Computed values

C8H2Cu2O6 (R-3), (02-21) surface, ending in O over 2 O (out of HCO2), HC (out of HCO2) and Cu / r2SCAN+rVV10 / moment within spheres of topmost atoms (Cu) 0.58 μB
double perovskite La₂ZnRhO₆(010) slab, a half layer of O termination above a half layer of O, La, O, ZnRh, O, La, 2 O, 2 O and La / DFT (r2SCAN) / moment within spheres of topmost atoms (Rh) 0.73 μB
Cr3S4-type FeTi₂S₄(20-1) slab, S termination above Ti / DFT (r2SCAN) / moment within spheres of topmost atoms (Ti) 0.25 μB / moment within spheres of topmost atoms (Fe) 2.95 μB
tetragonal Sr₂Pb₂EuCu₃O₈(101) slab (P4/mmm), a half layer of Eu termination above PbO / DFT (r2SCAN) / moment within spheres of topmost atoms (Eu) 6.18 μB / moment within spheres of topmost atoms (Cu) 0.46 μB